an orthorhombic (Pca2_1) Hf₀.₅Zr₀.₅O₂(001) ferroelectric capacitor with Mo(110) electrodes at zero bias (8 cation layers, ordered alloy, bcc Mo lattice-matched to the film, abrupt monodomain, P measured from cubic fluorite, top interface fully Nb-substituted in its outermost cation plane plus an extra 1/2 O per outermost cation, polarization directed away from the top interface) was studied in TASK on r2SCAN+rVV10 geometries (remark: not checked against measurements), where its top-interface n-type SBH change from its stoichiometric value equals 0.59 eV.
Within TASK on r2SCAN+rVV10 geometries, a shorted capacitor of wurtzite Al0.67Sc0.33N (0001) between Ti-ended TiN(111) electrodes (8 cation planes thick, ordered alloy with zigzag chains of the rarer cation, rock-salt TiN strained to fit the film, abrupt single-domain model, with 1/3 N removed and 1/3 O added for each outermost cation at its top interface, polarized away from the top interface) (remark: not checked against measurements; the electrode is strained by up to 5.6%) is found to have a top-interface n-type SBH change from its stoichiometric value of -0.35 eV.
a shorted capacitor of wurtzite Al0.67Sc0.33N (0001) between Mo(110) electrodes (8 cation planes thick, ordered alloy with zigzag chains of the rarer cation, bcc Mo strained to fit the film, abrupt single-domain model, with 1/3 N removed and 1/3 O added for each outermost cation at its top interface, polarized toward the top interface) was studied in TASK on r2SCAN+rVV10 geometries (remark: not checked against measurements), where its top-interface n-type SBH change from its stoichiometric value equals -0.62 eV.
an orthorhombic (Pca2_1) HfO₂(111) ferroelectric capacitor with Ru(0001) electrodes at zero bias (6 cation planes thick, hcp Ru strained to fit the film, abrupt single-domain model, polarization counted from cubic fluorite, with 1/2 O added and 1/2 H added for each outermost cation at its top interface, polarized away from the top interface) was studied in PBEsol on r2SCAN+rVV10 geometries (remark: not checked against measurements), where its top-interface n-type SBH change from its stoichiometric value equals 0.39 eV.
a shorted capacitor of wurtzite AlN (0001) between Pt(111) electrodes (8 cation planes thick, fcc Pt strained to fit the film, abrupt single-domain model, with 1 N added for each outermost cation at its top interface, polarized away from the top interface) was studied in TASK on r2SCAN+rVV10 geometries (remark: not checked against measurements; an electrode reconstructed; an electrode reconstructed in the reference capacitor), where its top-interface n-type SBH change from its stoichiometric value equals 0.60 eV.
a polar Pca2_1 Hf₀.₅Zr₀.₅O₂(001) slab between the O faces of two IrO₂(100) electrodes shorted together (8 cation planes thick, ordered alloy, rutile IrO2 strained to fit the film, abrupt single-domain model, polarization counted from cubic fluorite, with 1 O added for each outermost cation at its top interface, polarized toward the top interface) was studied in TASK on r2SCAN+rVV10 geometries (remark: not checked against measurements; carriers spilled into the film in r2SCAN+rVV10, so barriers and fields reflect a pinned band edge, not the interface; the reference film became distorted at an interface), where its top-interface n-type SBH change from its stoichiometric value equals 3.59 eV.
Within RPBE on r2SCAN+rVV10 geometries, a Pca2_1 Hf₀.₅Zr₀.₅O₂(111) ferroelectric capacitor with Pt(111) electrodes under short-circuit boundary conditions (6 cation planes thick, ordered alloy, fcc Pt strained to fit the film, abrupt single-domain model, polarization counted from cubic fluorite, with 1 O removed for each outermost cation at its top interface, polarized away from the top interface) (remark: not checked against measurements; an electrode reconstructed in the reference capacitor) is found to have a top-interface n-type SBH change from its stoichiometric value of -0.69 eV.
Within LDA on r2SCAN+rVV10 geometries, a Pca2_1 Hf₀.₅Zr₀.₅O₂(111) ferroelectric capacitor with Ir(111) electrodes under short-circuit boundary conditions (6 cation planes thick, ordered alloy, fcc Ir strained to fit the film, abrupt single-domain model, polarization counted from cubic fluorite, with 1/2 H added for each outermost cation at its top interface, polarized toward the top interface) (remark: not checked against measurements) is found to have a top-interface n-type SBH change from its stoichiometric value of -0.25 eV.
a polar Pca2_1 Hf₀.₅Zr₀.₅O₂(001) slab between the O faces of two RuO₂(100) electrodes shorted together (8 cation planes thick, ordered alloy, rutile RuO2 strained to fit the film, abrupt single-domain model, polarization counted from cubic fluorite, with 1 O removed for each outermost cation at its top interface, polarized toward the top interface) was studied in r2SCAN+rVV10 (remark: not checked against measurements; an electrode reconstructed; sensitive to spin in the reference capacitor; the reference film became distorted at an interface), where its top-interface n-type SBH change from its stoichiometric value equals 0.22 eV.
Within TASK on r2SCAN+rVV10 geometries, a polar Pca2_1 ZrO₂(001) slab between the Ti faces of two TiN(111) electrodes shorted together (8 cation planes thick, rock-salt TiN strained to fit the film, abrupt single-domain model, polarization counted from cubic fluorite, with 1/2 O removed and 1/2 F added for each outermost cation at its top interface, polarized toward the top interface) (remark: not checked against measurements; a band edge is near the Fermi level in r2SCAN+rVV10, so carriers may spill into the film in the reference capacitor; electrons in the film probably pin an interface's barrier in the reference capacitor) is found to have a top-interface n-type SBH change from its stoichiometric value of 0.62 eV.
Within TASK on r2SCAN+rVV10 geometries, a polar o-phase (Pca21) Hf₀.₅Zr₀.₅O₂ (001) layer between two grounded Si-terminated CoSi₂ (001) contacts (8 cation planes thick, ordered alloy, fluorite-type CoSi2 strained to fit the film, abrupt single-domain model, polarization counted from cubic fluorite, with 1 O added for each outermost cation at its top interface, polarized away from the top interface) (remark: not checked against measurements; the electrode is strained by up to 5.1%) is found to have a top-interface n-type SBH change from its stoichiometric value of -0.16 eV.
a shorted SrRuO₃(001)/PbTiO₃(001)/SrRuO₃(001) MFM stack (tetragonal P4mm ferroelectric, RuO₂ electrode termination) (t = 17 cation planes, PbO termination, cubic SrRuO₃ perovskite electrodes at the film's in-plane lattice constant, abrupt monodomain slab, complete Ca substitution of the film's top terminal cation plane, P away from the top) was studied in TASK on r2SCAN+rVV10 geometries (remark: not checked against measurements; sensitive to spin; a band edge is near the Fermi level in r2SCAN+rVV10, so carriers may spill into the film; a band edge is near the Fermi level in r2SCAN+rVV10, so carriers may spill into the film in the reference capacitor), where its top-interface n-type SBH change from its stoichiometric value equals 0.17 eV.